Calculated properties

Compound & Space group & Case & Theory & Ionization potential [eV] \\
\hline
ordered K$_{0.5}$Na$_{0.5}$TlO(010) surface & Cm & 5.3 Å slab & WC & 3.14 \\